First-principles data

According to r2SCAN, Ti4Pd4Au [I4/mmm] (remark: metallic, and in good metals electrons carry most of the heat) has a Pugh ratio (K/G) of 3.47, a compressional wave velocity of 4.89 km s⁻¹, a transverse elastic wave velocity vt of 2.23 km s⁻¹, a mean sound velocity vm of 2.52 km s⁻¹, a Debye characteristic temperature of 299 K and a minimum lattice thermal conductivity κ_min of 0.83 W/(m·K).